DFT results

r²SCAN gives Rh4SiSb3 (space group Pm) a ratio of absorption cross-section to particle volume for a small sphere suspended in water at wavelengths of 400 to 700 nm of 12 μm²/μm³ and a ratio of absorption cross-section to particle volume for a small sphere suspended in water at wavelengths of 700 to 1350 nm of 4.0 μm²/μm³.
r²SCAN gives monoclinic Ca3Au2Si4 (space group C2/m) a ratio of absorption cross-section to particle volume for a small sphere suspended in water at wavelengths of 400 to 700 nm of 14 μm²/μm³ and a ratio of absorption cross-section to particle volume for a small sphere suspended in water at wavelengths of 700 to 1350 nm of 8.4 μm²/μm³.
r²SCAN predicts that cubic Pd2PtSn (space group F-43m) has a ratio of absorption cross-section to particle volume for a small sphere suspended in water at wavelengths of 400 to 700 nm of 26 μm²/μm³ and a ratio of absorption cross-section to particle volume for a small sphere suspended in water at wavelengths of 700 to 1350 nm of 5.2 μm²/μm³.
r²SCAN gives trigonal LaYNi2Si2 (space group P-3m1) a ratio of absorption cross-section to particle volume for a small sphere suspended in water at wavelengths of 400 to 700 nm of 28 μm²/μm³ and a ratio of absorption cross-section to particle volume for a small sphere suspended in water at wavelengths of 700 to 1350 nm of 5.0 μm²/μm³.
r²SCAN predicts that tetragonal Nb3Mn2Fe (space group P4/mmm) has a ratio of absorption cross-section to particle volume for a small sphere suspended in water at wavelengths of 400 to 700 nm of 8.0 μm²/μm³ and a ratio of absorption cross-section to particle volume for a small sphere suspended in water at wavelengths of 700 to 1350 nm of 2.9 μm²/μm³.
r²SCAN predicts that HfZr5N3 (space group Cmmm) has a ratio of absorption cross-section to particle volume for a small sphere suspended in water at wavelengths of 400 to 700 nm of 17 μm²/μm³ and a ratio of absorption cross-section to particle volume for a small sphere suspended in water at wavelengths of 700 to 1350 nm of 7.7 μm²/μm³.
r²SCAN+rVV10 gives orthorhombic SrGaSb (space group Pnma) a ratio of absorption cross-section to particle volume for a small sphere suspended in water at wavelengths of 400 to 700 nm of 12 μm²/μm³ and a ratio of absorption cross-section to particle volume for a small sphere suspended in water at wavelengths of 700 to 1350 nm of 4.8 μm²/μm³.
r²SCAN gives tetragonal Ba2Rh3IrSn4 (space group P-4m2) a ratio of absorption cross-section to particle volume for a small sphere suspended in water at wavelengths of 400 to 700 nm of 26 μm²/μm³ and a ratio of absorption cross-section to particle volume for a small sphere suspended in water at wavelengths of 700 to 1350 nm of 6.4 μm²/μm³.